DFT results

When a pair made of substitutional boron on the carbon site and substitutional boron on the silicon site in 4H-carborundum (ground-state configuration in each charge state) is calculated with r²SCAN (remark: not checked against measurements), the lowest principal elastic dipole moment at charge 0 (positive sign: defect expands the lattice) is -1.9 eV, the intermediate eigenvalue of the elastic dipole tensor in charge state 0 (positive for lattice expansion) is 0.6 eV and the largest principal value of the elastic dipole tensor in charge state 0 (positive for lattice expansion) is 1.2 eV.
When gaseous GeF(NH2)2 (name: diamidofluorogermanium) is calculated with binary-encounter-Bethe (BEB) theory on Hartree-Fock orbitals with an ωB97M-V threshold (remark: not checked against measurements), the electron-impact total ionization cross section (TICS) at 70 eV is 8.60 Å², the electron-impact total ionization cross section (TICS) at 100 eV is 8.60 Å², the electron-impact total ionization cross section (TICS) at 200 eV is 7.12 Å², the electron-impact total ionization cross section (TICS) at 500 eV is 4.32 Å² and the electron-impact total ionization cross section (TICS) at 1000 eV is 2.66 Å².
When silicon diffusing interstitially in Ti2AlN (P63/mmc, hexagonal) is calculated with r²SCAN (remark: not checked against measurements), the migration energy in the (001) plane is 0.42 eV, the upper bound on the barrier to 3D long-range migration, E_m is 7.26 eV and the dissolution energy of Si at the rate-limiting saddle point (reference: bulk silicon) is 1.81 eV.
We ran r²SCAN on chromium diffusing interstitially in beta-trisilicon tetranitride (path: the lowest for long-range travel along one line, charge +2) (remark: the supercell may bias an open shell's anisotropy; not checked against measurements) and found that its lowest principal value of the elastic dipole difference, saddle point minus orientation-averaged ground state (positive = expansive) is -1.6 eV, its middle eigenvalue of ΔP = P_saddle − ⟨P_ground state⟩, with ⟨ ⟩ the average over orientations (positive for lattice expansion) is -0.8 eV and its largest eigenvalue of ΔP_ij = P_ij(saddle) − ⟨P_ij(ground state)⟩ averaged over orientations (positive for lattice expansion) is 4.6 eV.
When a rearranged form of amorphous InGaZnO4 with OH, after replacing 3.4 OH per nm² by F (1.16 nm² cell) is calculated with HSE06//r2SCAN+rVV10 (remark: one patch of a glass that a learned potential made), the surface-modification-induced change in vacuum level relative to the electrostatic potential at the slab center is 0.96 eV.
When the aqueous cleavage of the Si-Si bond of SiH(OH)-SiH2 in the ring SiH(OH)(SiH2)4 (a cluster model of amorphous silicon) by HF2⁻ (3 further explicit waters, etchant at 1 mol/L, associative path) is calculated with PBE0-D3(BJ)/SMD//B3LYP-D4 (remark: this method missed its lab check), the complexation free energy at 25 °C (reactant complex minus separated reactants) is 19.9 kJ/mol, the relative Gibbs energy of TS1 (Si-F formation, 25 °C, separated reactants taken as zero) is 51.2 kJ/mol, the relative Gibbs energy of intermediate 1 (adduct, 25 °C, separated reactants = 0) is 38.1 kJ/mol, the Gibbs free energy of TS2 (Si–Si bond cleavage) relative to the separated reactants at 25 °C is 54.4 kJ/mol, the G(INT2) − G(separated reactants) at 25 °C (bond broken, new group on the center) is 37.9 kJ/mol and the G_rel of the 3rd TS (2 H transfers, T = 25 °C, separated reactants as reference) is 43.8 kJ/mol.
We ran DD-RSH-CAM on Al on Si's site in GeSi3 (P-4m2) (an ordered alloy, on the 2g site with 2 Si + 2 Ge neighbours at a mean 2.38 Å) (remark: may be too deep; this method missed its lab check) and found that its charge-state transition level (0/-1) referenced to the VBM is 0.24 eV and its charge-state transition level (0/-1) under the CBM is 0.65 eV.
We ran r2SCAN+rVV10//rev-vdW-DF2 on the reaction MoOBr4* → MoBr4* + O* on Si-terminated tetragonal MoSi2(112) (remark: the same calculation in rev-vdW-DF2 missed its lab check; a lower path, on which other bonds change too, may exist; only an estimate, as no saddle converged) and found that its transition-state energy referenced to the vapor-phase reactant is -3.68 eV.